Calculated properties

GeSiTi (#63), spin-orbit: if heavy; r²SCAN with the coupling to phonons; Sommerfeld constant from r2SCAN with any spin-orbit coupling correction included 2.38 mJ/(mol K²)